{"formula": "cesium barium vanadium sulfide (CsBaVS4)", "sg": "P21/m", "xc": "GGA-PBE", "magnetic moment [Bohr magnetons per atom]": 0.00}
{"formula": "ScTa3C4", "sg": "Pm-3m", "xc": "LDA", "magnetic moment [Bohr magnetons per atom]": 0.00}
{"formula": "Fe2As", "sg": "P-62m", "xc": "GGA-PBE", "magnetic moment [Bohr magnetons per atom]": 1.04}
{"formula": "rubidium platinum gold selenide (RbPtAuSe2)", "sg": "Cmcm", "xc": "r2SCAN+rVV10", "magnetic moment [Bohr magnetons per atom]": 0.00}
{"formula": "barium manganese nitride (BaMnN2)", "sg": "Cmce", "xc": "r²SCAN", "magnetic moment [Bohr magnetons per atom]": 0.00}
{"formula": "potassium cobalt sulfide (K3CoS3)", "sg": "C2/m", "xc": "r²SCAN", "magnetic moment [Bohr magnetons per atom]": 0.00}
{"formula": "intermetallic Sr2Pt", "sg": "Pa-3", "xc": "GGA-PBE", "magnetic moment [Bohr magnetons per atom]": 0.00}
{"formula": "cesium cobalt telluride (CsCoTe2)", "sg": "P-1", "xc": "r2SCAN+rVV10", "magnetic moment [Bohr magnetons per atom]": 0.00}
{"formula": "rubidium nickel oxide (RbNi4O8)", "sg": "P21/m", "xc": "r2SCAN+rVV10", "remark": "the magnetic order is undecided", "magnetic moment [Bohr magnetons per atom]": 0.08}
{"formula": "cesium nickel sulfide (Cs2Ni3S4)", "sg": "Fmmm", "xc": "GGA-PBE", "magnetic moment [Bohr magnetons per atom]": 0.00}
{"formula": "BaGa2Ge2", "sg": "P-3m1", "xc": "r²SCAN", "magnetic moment [Bohr magnetons per atom]": 0.00}
{"formula": "Rh2TeBr5", "sg": "C2/m", "xc": "r2SCAN+D4", "magnetic moment [Bohr magnetons per atom]": 0.00}
{"formula": "intermetallic Cs2Rh3Hg2Pb5", "sg": "P-62m", "xc": "r²SCAN", "magnetic moment [Bohr magnetons per atom]": 0.00}
{"formula": "CaNi2CuIn2", "sg": "P6/mmm", "xc": "r²SCAN", "magnetic moment [Bohr magnetons per atom]": 0.00}
{"formula": "Cr3N2H", "sg": "R-3m", "xc": "GGA-PBE", "magnetic moment [Bohr magnetons per atom]": 0.00}
{"formula": "cesium platinum telluride (Cs6PtTe2)", "sg": "Fm-3m", "xc": "GGA-PBE", "magnetic moment [Bohr magnetons per atom]": 0.00}